BaMgSn$_{2}$O$_{6}$ (space group R3); DFT-PBEsol (remark: doubtful: two programs disagree under PBEsol); hole mass (harmonic mean over directions) 1.986 m_e